{"compound": "Ruddlesden-Popper Sr2ZrO4", "space_group": "I4/mmm", "system": "-0.8% uniaxial strain along [001]", "method": "HSE06@PBE", "calculated bandgap [eV]": 5.08}
{"compound": "rock-salt NaBr", "space_group": "Fm-3m", "method": "GW (G0W0 from PBE)", "calculated bandgap [eV]": 6.83, "expt.": "band gap 7.7 eV (single crystal)"}
{"compound": "Ag₃Sb", "space_group": "P6̄m2, #187", "system": "+2% biaxial strain in (0001), no Poisson relaxation", "method": "AM05", "calculated bandgap [eV]": 0.00, "expt.": "unstrained Ag3Sb (phase not stated): band gap 0 eV (metallic, no gap)"}
{"compound": "ordered Ta₁.₅Nb₀.₅O₅", "space_group": "Pmm2, #25", "system": "+1% biaxial strain parallel to (001)", "method": "PBE", "calculated bandgap [eV]": 1.73}
{"compound": "MgZn₂S₃", "space_group": "P3m1, #156", "system": "under an applied pressure of 2 GPa", "method": "PBE", "calculated bandgap [eV]": 2.34}
{"compound": "CuCrHfSe4", "space_group": "P2/m", "method": "HSE06", "remark": "doubtful: the step to a band edge, which was taken from another method's bands, may not hold here", "calculated bandgap [eV]": 0.68}
{"compound": "zirconium dioxide", "space_group": "P4₂/nmc, #137", "method": "GW (G0W0 from PBE)", "calculated bandgap [eV]": 5.54, "expt.": "band gap 5.78 eV (tetragonal, direct)"}
{"compound": "ordered In₀.₅Al₁.₅O₃", "space_group": "Cm, #8", "method": "LDA", "calculated bandgap [eV]": 1.48}
{"compound": "magnesium silicon phosphide", "space_group": "P3m1, #156", "method": "PBEsol", "calculated bandgap [eV]": 0.00, "expt.": "MgSiP2 (chalcopyrite, I-42d): band gap 2.03 eV (298 K, pseudodirect, E perpendicular to c, photoconductivity)"}
{"compound": "Sr₃Hf₂NbO₉", "space_group": "P4/mmm, #123", "method": "PBE", "calculated bandgap [eV]": 0.00}
{"compound": "wurtzite MgTe", "space_group": "P63mc", "method": "HSE06", "calculated bandgap [eV]": 3.13, "expt.": "band gap 3.49 eV (β, wurtzite, direct)"}
{"compound": "ordered Mg₀.₅Zn₀.₅S", "space_group": "R3m, #160", "method": "PBE0@PBE", "calculated bandgap [eV]": 4.33}
{"compound": "AsGaY2N4", "space_group": "Pm", "method": "HSE06@PBE", "calculated bandgap [eV]": 1.00}
{"compound": "SnW₃Se₆Te₂", "system": "sheet", "method": "PBE0@PBE", "remark": "doubtful: the step to a band edge, which was taken from another method's bands, may not hold here", "calculated bandgap [eV]": 0.82}
{"compound": "SnSiGeO₆", "space_group": "P2, #3", "system": "under an applied pressure of 4 GPa", "method": "LDA", "calculated bandgap [eV]": 3.04}
{"compound": "ordered Ga₀.₅Al₀.₅N", "space_group": "R3m, #160", "method": "PBE", "calculated bandgap [eV]": 2.52}